Computed values

At the r2SCAN level, a neutral Na vacancy in Na$_{3}$OCl [Pm$\bar{3}$m] (supercell size: 35 atoms) shows a total spin moment per cell of 1 μB and a highest spin moment of any atom of 0.308 μB.

According to PBE, a neutral Cs vacancy in CsScBr$_{2}$Cl [Cmmm] (30-atom supercell at +2.25% equibiaxial strain parallel to (110), pure elements as reservoirs) (remark: doubtful: it includes the strain energy of another functional's geometry) has a formation enthalpy of 0.86 eV.